OH adsorbed on Mo(110) precovered with 1.7 PhEt per nm², 1.75 nm² cell, PhEt: ethylbenzene; r²SCAN+rVV10//rev-vdW-DF2 (remark: the same calculation in rev-vdW-DF2 missed its lab check on clean surfaces; the search may have missed a lower arrangement of the layer; the clean surface's cell may differ in width); adsorption energy relative to that on the clean surface (positive = destabilized): 0.20 eV
O2 adsorbed on Rh(111) with an Cl precoverage of 6.0 nm⁻², slab area 1.01 × 10⁻¹⁴ cm² per cell; rev-vdW-DF2 (remark: this method missed its lab check on clean surfaces; an adsorbed state may be short-lived); adsorption energy relative to that on the clean surface (positive = destabilized): 0.42 eV
CHOH on EtCp-precovered Ru(0001) (1.3 EtCp/nm²), slab area 1.59 × 10⁻¹⁴ cm² per cell; rev-vdW-DF2 (remark: this method missed its lab check on clean surfaces; an adsorbed state may be short-lived; the clean surface's cell may differ in width); adsorption energy relative to that on the clean surface (positive = destabilized): 0.13 eV